Task: estimate the DFT (r2SCAN) result for a Zn atom (with a share of the trapped electrons; neighbours O at 1.92, 2.09 and 2.09 Å; nearest metal Zn at 2.32 Å; 2.51 Å from the defect) at interstitial H (charge -1; as a hydroxyl; nearest metals Zn at 2.4 Å, Zn at 2.4 Å, Zn at 2.5 Å, Zn at 2.5 Å and Ga at 2.6 Å) in InGaZnO4 in a low-density amorphous state at 4.75 g/cm³ (remark: a learned potential made the glass; it may ionize in a larger cell; metals trap two of the electrons, and in HSE06 such forms are almost never as stable as charge +1).
Answer: gain of s electrons in the atom's sphere (relative to the same atom without the defect) 0.11